DFT results

At the DFT-r2SCAN level, V-doped Si<sub>3</sub>Ge (P-4m2, 6.25% of Ge sites substituted, 7.5×10²⁰ cm⁻³) (long-range-ordered alloy, regularly spaced neutral dopants, constrained to the pristine r2SCAN cell, no SO coupling) (remark: not checked against measurements) shows a mean energy of the majority-spin V d level in the conduction band (above the valence band edge) of 1.22 eV, a bottom of the majority-spin V d level in the conduction band (above the valence band edge) of 0.99 eV, a top of the majority-spin V d level in the conduction band (above the valence band edge) of 1.69 eV, a filling of the majority-spin V d level in the conduction band of 0.0 % and a share on V of the majority-spin V d level in the conduction band of 46 %.